Computed values

According to r²SCAN+U, Sc2NpO6 [P42/mnm] has a nearest neighbours (Np–O) of 2.06 Å and a nearest neighbours (Sc–O) of 2.09 Å.

At the DFT-r2SCAN level, the Hf-In compound Hf2In [I4/mmm] shows a formation energy of -0.2 eV per atom.

According to DFT-r2SCAN, Eu3Rh4Al12 [P63/mmc] (remark: metallic, and in good metals electrons carry most of the heat) has a bulk over shear modulus of 1.46, a longitudinal sound speed of 5.97 km/s, a transverse sound speed of 3.57 km/s, a mean sound speed of 3.95 km/s, a Debye temperature of 457 K and a minimum lattice thermal conductivity of 1.1 W/(m K).

At the r²SCAN+rVV10 level, Ba6N3H2I [P-3m1] shows a mean Bader basin volume (Ba) of 28.6 Å³, a mean Bader basin volume (N) of 21.0 Å³, a mean Bader basin volume (H) of 16.9 Å³ and a mean Bader basin volume (I) of 44.3 Å³.

At the r²SCAN+rVV10 level, Rb2NaYBr6 (rubidium sodium yttrium bromide) [P2_1/c] shows a volume of 34 Å³ per atom.

At the DFT-r2SCAN level, LaAuS2 (lanthanum gold sulfide) [Pbcm] shows a hole mass (along a) of 0.53 m_e, a hole mass (along c) of 1.6 m_e and a hole mass (along b) of 2.6 m_e.

At the DFT-r2SCAN level, the Ba-Ir-Sn compound BaIrSn2 [Cmcm] shows a permittivity at 633 nm (ε1) of 2.0 and a permittivity at 633 nm (ε2) of 12.

According to DFT-r2SCAN, the Ag-In compound Ag3In [C2/m] has an interband ε2 (0.5 eV) of 33, an interband ε2 (0.75 eV) of 26, an interband ε2 (1 eV) of 20, an interband ε2 (1.25 eV) of 17, an interband ε2 (1.5 eV) of 16 and an interband ε2 (2 eV) of 13.